DFT results

CuAu(CN)2 [No. 191] by DFT (PBEsol) → formation energy 0.4 eV/atom
Lu3YAc4O12 [P-1] by DFT (r2SCAN) → electronic permittivity by r2SCAN 4.21
Au3Zn [No. 140] by DFT (r2SCAN) → bulk modulus 138 GPa
Li2NiF4 [Imma] by r2SCAN+U → magnetic moment 0.0 μB/atom